Relaxed structures from a DFT study of these cases:
- H2 adsorbed on amorphous MoO3 with 4.1 OH per nm² (a model of molybdenum's native oxide), carrying the product of O-H* + MoO2(acac)2 → O-MoO2(acac)* + Hacac
- the reaction MoO2(acac)* + H2 → MoHO2* + Hacac on amorphous MoO3 with 4.1 OH per nm² (a model of molybdenum's native oxide), carrying the product of O-H* + MoO2(acac)2 → O-MoO2(acac)* + Hacac
- the reaction MoO2(acac)* + H2 → MoHO(OH)(acac)* on amorphous MoO3 with 4.1 OH per nm² (a model of molybdenum's native oxide), carrying the product of O-H* + MoO2(acac)2 → O-MoO2(acac)* + Hacac
- the reaction MoO2(acac)* + H2 → (MoO2(acac)·H2)* (with its H-H bond parted) on amorphous MoO3 with 4.1 OH per nm² (a model of molybdenum's native oxide), carrying the product of O-H* + MoO2(acac)2 → O-MoO2(acac)* + Hacac

They can include metastable forms and reference structures, such as a clean host or a free molecule. Learned potentials proposed many of the starting structures, and made any amorphous part.

A slab (C5H14Mo25O79), relaxed in r2SCAN+rVV10 with the first 43 atoms held:
123
Lattice="13 0 0 -6.5 11.2583 0 0 0 30" pbc="T T F"
O -2.15 4.494 6
O -0.95 9.185 7.228
O 8.567 1.091 7.396
Mo -2.117 4.834 7.626
O -1.539 6.527 7.747
O 6.435 5.624 7.984
O 9.152 5.327 8.115
O -0.499 4.086 8.322
O 10.257 3.019 8.43
O 5.812 8.746 8.506
O 2.169 2.164 8.592
O 3.189 4.625 8.637
Mo -1.074 8.255 8.609
O 0.763 7.199 8.722
Mo 8.962 1.84 8.828
O 2.924 8.847 8.979
O 7.749 3.328 9.081
Mo 7.602 5.463 9.164
O -2.623 8.65 9.317
O 4.824 2.537 9.488
Mo 2.947 3.269 9.6
O 0.022 9.267 9.84
O 9.829 0.616 9.915
O -0.38 1.605 9.936
O 7.693 7.056 9.885
Mo 1.635 8.255 9.87
Mo -0.29 3.282 9.985
O -5.095 9.765 10.029
O 7.378 1.193 10.089
Mo 6.277 8.704 10.109
O -2.503 11.09 10.23
Mo 6.331 2.698 10.397
O 1.331 3.843 10.587
O 6.424 4.612 10.554
O -1.199 6.78 10.633
O 5.244 7.024 10.683
O 5.21 9.742 10.908
Mo -3.538 9.984 10.949
O 9.081 5.018 10.977
O -1.529 3.874 11.064
O 2.178 7.141 11.236
O 3.85 4.557 11.278
O 2.118 9.838 11.312
O 3.047 2.048 11.462
Mo 9.014 0.255 11.627
O 9.082 2.454 11.716
Mo 4.912 5.762 11.889
O -2.721 8.577 11.978
O 5.974 2.467 12.056
Mo 9.694 4.045 12.271
Mo -1.508 7.227 12.262
O -4.087 10.891 12.347
O 7.05 8.259 12.358
O 10.31 0.195 12.675
O 0.161 7.76 12.757
O 7.533 0.531 12.854
O -2.092 5.715 12.919
O 0.852 1.965 13.022
Mo 2.777 1.678 13.144
O 6.134 5.134 13.086
O 3.912 6.675 13.078
Mo 1.959 7.123 13.206
O 11.134 3.083 13.492
O 4.593 0.771 13.558
O 8.665 4.434 13.625
O 3.238 3.112 13.886
O 1.496 5.679 13.939
Mo 6.3 1.221 14.001
Mo 7.022 8.389 14.09
Mo -0.501 2.24 14.243
O -1.9 7.886 14.437
O 2.229 8.316 14.409
O 6.69 2.902 14.585
O -4.59 9.277 14.649
O 5.597 9.24 14.693
H -2.161 10.613 14.72
O 7.176 6.735 14.825
O 2.232 0.678 14.92
O 11.981 0.709 14.911
Mo 6.812 4.794 14.899
H 2.823 9.573 15.052
O 6.601 0.271 15.346
O 3.293 10.37 15.448
O 0.127 3.211 15.506
O -2.362 10.288 15.616
O 5.385 4.947 15.742
H -0.775 4.647 15.839
O -1.49 5.285 16.069
Mo -2.326 8.323 16.06
O 8.059 4.644 16.234
O 4.422 2.29 16.326
H 2.96 6.634 16.26
Mo 4.886 10.443 16.305
Mo -4.307 10.8 16.326
O 10.255 2.892 16.453
O -3.461 6.757 16.5
O -6.05 10.641 16.592
Mo 9.934 4.556 16.762
H 8.701 7.044 16.885
O -0.953 8.167 17.007
H 10.755 1.456 17.078
H 1.51 7.242 17.121
O -3.774 9.185 17.114
C 2.418 6.649 17.204
O 4.873 9.12 17.332
O 3.071 4.406 17.365
O 11.029 0.57 17.452
H 7.406 1.847 17.473
O 2.76 0.643 17.621
C 2.127 5.258 17.631
Mo 3.445 2.502 17.703
H 3.081 7.113 17.941
H 7.086 2.251 18.01
C 0.963 4.911 18.292
O 9.952 4.712 18.436
O 1.51 2.63 18.462
H 0.227 5.679 18.484
C 0.72 3.603 18.72
H -1.06 2.492 18.995
O 4.46 2.546 19.04
C -0.476 3.246 19.528
H -1.102 4.104 19.75
H -0.137 2.773 20.453

A slab (C5H12Mo25O79), relaxed in r2SCAN+rVV10 with the first 43 atoms held:
121
Lattice="13 0 0 -6.5 11.2583 0 0 0 30" pbc="T T F"
O -2.15 4.494 6
O -0.95 9.185 7.228
O 8.567 1.091 7.396
Mo -2.117 4.834 7.626
O -1.539 6.527 7.747
O 6.435 5.624 7.984
O 9.152 5.327 8.115
O -0.499 4.086 8.322
O 10.257 3.019 8.43
O 5.812 8.746 8.506
O 2.169 2.164 8.592
O 3.189 4.625 8.637
Mo -1.074 8.255 8.609
O 0.763 7.199 8.722
Mo 8.962 1.84 8.828
O 2.924 8.847 8.979
O 7.749 3.328 9.081
Mo 7.602 5.463 9.164
O -2.623 8.65 9.317
O 4.824 2.537 9.488
Mo 2.947 3.269 9.6
O 0.022 9.267 9.84
O 9.829 0.616 9.915
O -0.38 1.605 9.936
O 7.693 7.056 9.885
Mo 1.635 8.255 9.87
Mo -0.29 3.282 9.985
O -5.095 9.765 10.029
O 7.378 1.193 10.089
Mo 6.277 8.704 10.109
O -2.503 11.09 10.23
Mo 6.331 2.698 10.397
O 1.331 3.843 10.587
O 6.424 4.612 10.554
O -1.199 6.78 10.633
O 5.244 7.024 10.683
O 5.21 9.742 10.908
Mo -3.538 9.984 10.949
O 9.081 5.018 10.977
O -1.529 3.874 11.064
O 2.178 7.141 11.236
O 3.85 4.557 11.278
O 2.118 9.838 11.312
O 3.048 2.048 11.463
Mo 9.014 0.255 11.627
O 9.081 2.455 11.717
Mo 4.912 5.762 11.888
O -2.72 8.577 11.978
O 5.974 2.467 12.056
Mo 9.694 4.045 12.271
Mo -1.508 7.227 12.262
O -4.087 10.891 12.346
O 7.052 8.26 12.357
O 10.31 0.195 12.674
O 0.161 7.76 12.757
O 7.533 0.53 12.856
O -2.091 5.714 12.919
O 0.855 1.964 13.023
Mo 2.779 1.677 13.145
O 6.136 5.138 13.084
O 3.913 6.675 13.078
Mo 1.959 7.122 13.206
O 11.135 3.081 13.491
O 4.594 0.768 13.558
O 8.667 4.435 13.627
O 3.242 3.11 13.888
O 1.496 5.677 13.937
Mo 6.301 1.222 14.003
Mo 7.026 8.388 14.089
Mo -0.5 2.238 14.242
O -1.9 7.885 14.436
O 2.228 8.313 14.41
O 6.688 2.906 14.581
O -4.587 9.279 14.646
O 5.6 9.236 14.694
H -2.159 10.611 14.72
O 7.185 6.735 14.825
O 2.235 0.678 14.922
O 11.984 0.706 14.91
Mo 6.814 4.795 14.898
H 2.825 9.569 15.053
O 6.603 0.278 15.352
O 3.297 10.366 15.448
O 0.126 3.209 15.506
O -2.359 10.286 15.617
O 5.386 4.952 15.739
H -0.775 4.644 15.836
O -1.49 5.283 16.066
Mo -2.324 8.32 16.06
O 8.057 4.636 16.238
O 4.431 2.286 16.333
H 2.982 6.63 16.264
Mo 4.889 10.441 16.305
Mo -4.304 10.798 16.326
O 10.256 2.89 16.456
O -3.46 6.754 16.499
O -6.047 10.638 16.592
Mo 9.935 4.555 16.761
H 8.702 7.042 16.886
O -0.952 8.163 17.005
H 10.759 1.454 17.077
H 1.521 7.238 17.108
O -3.772 9.181 17.113
C 2.43 6.646 17.203
O 4.876 9.119 17.333
O 3.081 4.403 17.37
O 11.033 0.568 17.452
O 2.763 0.639 17.622
C 2.136 5.256 17.631
Mo 3.45 2.498 17.708
H 3.084 7.114 17.945
C 0.97 4.911 18.289
O 9.955 4.712 18.435
O 1.513 2.629 18.457
H 0.234 5.68 18.478
C 0.724 3.603 18.715
H -1.056 2.492 18.991
O 4.457 2.537 19.05
C -0.473 3.248 19.523
H -1.1 4.107 19.742
H -0.135 2.778 20.449

A slab (C5H14Mo25O79), relaxed in r2SCAN+rVV10 with the first 43 atoms held:
123
Lattice="13 0 0 -6.5 11.2583 0 0 0 30" pbc="T T F"
O -2.15 4.494 6
O -0.95 9.185 7.228
O 8.567 1.091 7.396
Mo -2.117 4.834 7.626
O -1.539 6.527 7.747
O 6.435 5.624 7.984
O 9.152 5.327 8.115
O -0.499 4.086 8.322
O 10.257 3.019 8.43
O 5.812 8.746 8.506
O 2.169 2.164 8.592
O 3.189 4.625 8.637
Mo -1.074 8.255 8.609
O 0.763 7.199 8.722
Mo 8.962 1.84 8.828
O 2.924 8.847 8.979
O 7.749 3.328 9.081
Mo 7.602 5.463 9.164
O -2.623 8.65 9.317
O 4.824 2.537 9.488
Mo 2.947 3.269 9.6
O 0.022 9.267 9.84
O 9.829 0.616 9.915
O -0.38 1.605 9.936
O 7.693 7.056 9.885
Mo 1.635 8.255 9.87
Mo -0.29 3.282 9.985
O -5.095 9.765 10.029
O 7.378 1.193 10.089
Mo 6.277 8.704 10.109
O -2.503 11.09 10.23
Mo 6.331 2.698 10.397
O 1.331 3.843 10.587
O 6.424 4.612 10.554
O -1.199 6.78 10.633
O 5.244 7.024 10.683
O 5.21 9.742 10.908
Mo -3.538 9.984 10.949
O 9.081 5.018 10.977
O -1.529 3.874 11.064
O 2.178 7.141 11.236
O 3.85 4.557 11.278
O 2.118 9.838 11.312
O 3.034 2.054 11.429
Mo 9.036 0.251 11.63
O 9.09 2.44 11.702
Mo 4.904 5.763 11.894
O -2.7 8.589 11.981
O 5.996 2.436 12.058
Mo 9.675 4.04 12.272
Mo -1.515 7.204 12.262
O 7.139 8.273 12.391
O -4.075 10.893 12.362
O 10.344 0.182 12.662
O 0.133 7.737 12.784
O 7.586 0.515 12.907
O -2.094 5.673 12.905
O 0.864 2.005 13.048
Mo 2.798 1.726 13.12
O 6.086 5.135 13.104
O 3.901 6.694 13.086
Mo 1.968 7.092 13.215
O 4.581 0.804 13.525
O 11.101 3.037 13.51
O 8.607 4.403 13.597
O 3.319 3.147 13.845
O 1.476 5.623 13.869
Mo 6.303 1.214 13.988
Mo 6.981 8.376 14.113
Mo -0.513 2.238 14.256
O -2.025 7.774 14.424
O 2.178 8.254 14.465
H -2.208 10.433 14.485
O 6.623 2.847 14.606
O 5.554 9.263 14.627
O 2.244 0.788 14.929
Mo 6.78 4.81 14.927
O 7.075 6.74 14.859
O -4.637 9.248 14.873
O 12.001 0.688 14.96
H 2.759 9.514 15.077
O 6.48 0.276 15.408
O -2.37 10.22 15.42
O 3.22 10.34 15.448
O 0.055 3.247 15.5
H -0.89 4.703 15.863
O 5.416 4.849 15.872
Mo -2.284 8.303 16.046
O 8.152 4.6 16.238
O -1.603 5.315 16.15
Mo -4.358 10.764 16.157
Mo 4.824 10.448 16.27
O -6.032 10.607 16.635
O -3.473 6.92 16.737
O 10.311 2.866 16.76
O -0.819 8.192 16.847
Mo 9.875 4.53 16.925
H -0.635 11.201 16.9
H 10.747 1.458 17.208
O 4.9 9.09 17.256
H -4.07 7.245 17.425
O -3.389 9.443 17.37
O 10.988 0.507 17.477
O 2.82 0.542 17.64
O -1.038 11.125 17.811
O 9.787 4.828 18.592
Mo -2.561 10.814 18.729
H -1.034 6.728 19.198
H 6.281 8.907 19.251
O -1.937 9.196 19.635
O -4.341 10.213 19.671
C -2.493 8.057 19.923
C -3.868 7.928 20.025
C -4.737 9.036 19.955
C -1.541 6.941 20.144
O 4.149 0.734 20.173
C 6.805 8.876 20.213
H 8.729 6.957 20.272
H 3.401 1.269 20.464
H -2.044 6.041 20.484
H 6.573 7.935 20.706
H 6.436 9.718 20.798
H -0.773 7.255 20.854

A slab (C5H14Mo25O79), relaxed in r2SCAN+rVV10 with the first 43 atoms held:
123
Lattice="13 0 0 -6.5 11.2583 0 0 0 30" pbc="T T F"
O -2.15 4.494 6
O -0.95 9.185 7.228
O 8.567 1.091 7.396
Mo -2.117 4.834 7.626
O -1.539 6.527 7.747
O 6.435 5.624 7.984
O 9.152 5.327 8.115
O -0.499 4.086 8.322
O 10.257 3.019 8.43
O 5.812 8.746 8.506
O 2.169 2.164 8.592
O 3.189 4.625 8.637
Mo -1.074 8.255 8.609
O 0.763 7.199 8.722
Mo 8.962 1.84 8.828
O 2.924 8.847 8.979
O 7.749 3.328 9.081
Mo 7.602 5.463 9.164
O -2.623 8.65 9.317
O 4.824 2.537 9.488
Mo 2.947 3.269 9.6
O 0.022 9.267 9.84
O 9.829 0.616 9.915
O -0.38 1.605 9.936
O 7.693 7.056 9.885
Mo 1.635 8.255 9.87
Mo -0.29 3.282 9.985
O -5.095 9.765 10.029
O 7.378 1.193 10.089
Mo 6.277 8.704 10.109
O -2.503 11.09 10.23
Mo 6.331 2.698 10.397
O 1.331 3.843 10.587
O 6.424 4.612 10.554
O -1.199 6.78 10.633
O 5.244 7.024 10.683
O 5.21 9.742 10.908
Mo -3.538 9.984 10.949
O 9.081 5.018 10.977
O -1.529 3.874 11.064
O 2.178 7.141 11.236
O 3.85 4.557 11.278
O 2.118 9.838 11.312
O 3.042 2.059 11.427
Mo 9.034 0.251 11.629
O 9.087 2.442 11.703
Mo 4.901 5.765 11.897
O -2.701 8.591 11.964
O 5.992 2.429 12.055
Mo 9.668 4.041 12.277
Mo -1.516 7.207 12.262
O -4.073 10.891 12.37
O 7.167 8.299 12.452
O 10.342 0.184 12.664
O 0.134 7.735 12.782
O 7.578 0.505 12.894
O -2.1 5.679 12.906
O 0.844 1.968 13.017
Mo 2.776 1.704 13.1
O 6.09 5.139 13.084
O 3.896 6.692 13.092
Mo 1.964 7.084 13.216
O 4.555 0.808 13.545
O 11.097 3.042 13.505
O 8.592 4.398 13.599
O 3.25 3.119 13.87
O 1.467 5.612 13.857
Mo 6.298 1.173 14
Mo -0.52 2.23 14.24
Mo 7.021 8.38 14.177
O -2.043 7.818 14.39
O 2.167 8.236 14.477
H -2.277 10.507 14.527
O 6.627 2.785 14.63
O 5.594 9.293 14.654
O 2.163 0.761 14.941
Mo 6.758 4.779 14.922
O 7.053 6.751 14.898
O 11.986 0.692 14.961
O -4.588 9.188 14.974
H 2.742 9.494 15.078
O 6.476 0.19 15.384
O 3.207 10.328 15.434
O 0.078 3.241 15.467
O -2.419 10.266 15.46
H -0.906 4.717 15.797
O 5.367 4.808 15.826
Mo -2.339 8.314 16.018
O -1.634 5.315 16.067
O 8.138 4.581 16.251
Mo 4.803 10.452 16.261
Mo -4.35 10.853 16.259
O 10.32 2.852 16.706
O -3.492 6.901 16.693
O -6.036 10.642 16.653
O -0.878 8.198 16.827
Mo 9.872 4.514 16.884
H -0.674 11.071 16.933
H 10.746 1.471 17.182
H -4.152 7.213 17.326
O 4.889 9.101 17.257
O -3.426 9.416 17.373
O 10.974 0.515 17.462
O 2.775 0.599 17.663
O -1.097 11.023 17.831
O 9.829 4.811 18.553
Mo -2.587 10.715 18.794
H 6.273 8.846 19.174
H -1.006 6.692 19.372
O -4.367 10.127 19.651
O -1.942 9.155 19.815
C -4.762 8.943 19.937
C -2.5 8.009 20.035
C -3.884 7.857 20.054
C 6.774 8.779 20.146
O 4.123 0.671 20.223
H 3.602 1.484 20.178
C -1.56 6.89 20.295
H 8.717 6.88 20.284
H -2.079 5.984 20.59
H 6.526 7.826 20.605
H 6.394 9.605 20.748
H -0.832 7.192 21.049

A slab (C5H14Mo25O79), relaxed in r2SCAN+rVV10 with the first 43 atoms held:
123
Lattice="13 0 0 -6.5 11.2583 0 0 0 30" pbc="T T F"
O -2.15 4.494 6
O -0.95 9.185 7.228
O 8.567 1.091 7.396
Mo -2.117 4.834 7.626
O -1.539 6.527 7.747
O 6.435 5.624 7.984
O 9.152 5.327 8.115
O -0.499 4.086 8.322
O 10.257 3.019 8.43
O 5.812 8.746 8.506
O 2.169 2.164 8.592
O 3.189 4.625 8.637
Mo -1.074 8.255 8.609
O 0.763 7.199 8.722
Mo 8.962 1.84 8.828
O 2.924 8.847 8.979
O 7.749 3.328 9.081
Mo 7.602 5.463 9.164
O -2.623 8.65 9.317
O 4.824 2.537 9.488
Mo 2.947 3.269 9.6
O 0.022 9.267 9.84
O 9.829 0.616 9.915
O -0.38 1.605 9.936
O 7.693 7.056 9.885
Mo 1.635 8.255 9.87
Mo -0.29 3.282 9.985
O -5.095 9.765 10.029
O 7.378 1.193 10.089
Mo 6.277 8.704 10.109
O -2.503 11.09 10.23
Mo 6.331 2.698 10.397
O 1.331 3.843 10.587
O 6.424 4.612 10.554
O -1.199 6.78 10.633
O 5.244 7.024 10.683
O 5.21 9.742 10.908
Mo -3.538 9.984 10.949
O 9.081 5.018 10.977
O -1.529 3.874 11.064
O 2.178 7.141 11.236
O 3.85 4.557 11.278
O 2.118 9.838 11.312
O 3.048 2.055 11.431
Mo 9.031 0.251 11.629
O 9.087 2.446 11.702
Mo 4.9 5.767 11.895
O -2.707 8.591 11.972
O 5.974 2.427 12.051
Mo 9.671 4.041 12.277
Mo -1.509 7.22 12.259
O -4.087 10.887 12.365
O 7.192 8.286 12.454
O 10.342 0.191 12.661
O 0.148 7.741 12.768
O 7.572 0.509 12.878
O -2.116 5.713 12.922
O 0.848 1.958 13.017
Mo 2.78 1.689 13.101
O 6.107 5.166 13.081
O 3.894 6.686 13.092
Mo 1.958 7.07 13.216
O 11.11 3.059 13.499
O 4.532 0.762 13.572
O 8.602 4.395 13.605
O 1.457 5.591 13.836
O 3.26 3.098 13.878
Mo 6.287 1.161 13.995
Mo -0.521 2.22 14.234
Mo 7.053 8.378 14.177
O -1.947 7.912 14.425
O 2.162 8.203 14.495
O 6.589 2.788 14.624
O 5.619 9.272 14.629
H -2.233 10.58 14.72
O 11.963 0.683 14.937
O 2.148 0.753 14.948
Mo 6.726 4.759 14.918
O 7.103 6.747 14.934
O -4.55 9.165 14.993
H 2.752 9.474 15.056
O 6.494 0.192 15.364
O 3.226 10.312 15.386
O 0.085 3.205 15.479
O -2.429 10.286 15.631
H -0.885 4.651 15.83
O 5.329 4.837 15.808
O -1.634 5.247 16.048
Mo -2.423 8.291 16.037
H 8.489 6.886 16.194
O 8.1 4.548 16.251
Mo 4.8 10.444 16.256
Mo -4.376 10.891 16.298
O -3.591 6.839 16.516
O 10.271 2.787 16.625
O -6.082 10.654 16.628
Mo 9.859 4.455 16.835
O -1.077 8.041 16.991
H 10.685 1.437 17.156
O 4.872 9.073 17.223
H 5.372 0.118 17.473
O 10.932 0.49 17.461
O -3.58 9.373 17.484
O 2.706 0.581 17.691
O -1.274 10.88 18.296
O 9.855 4.719 18.507
H 6.103 8.09 19.034
Mo -2.955 10.459 18.984
H -1.048 6.515 19.428
O -2.147 8.88 19.823
O -4.775 9.677 19.752
C 7.977 8.441 19.923
C -4.025 7.447 20.02
C -2.668 7.701 20.043
C 6.54 8.066 20.039
H 8.661 6.423 20.163
C -1.657 6.652 20.326
O 3.288 0.385 20.384
H 6.401 7.073 20.458
H -2.111 5.704 20.596
H 6.004 8.813 20.624
H 2.433 0.573 20.788
H -0.989 7.007 21.114
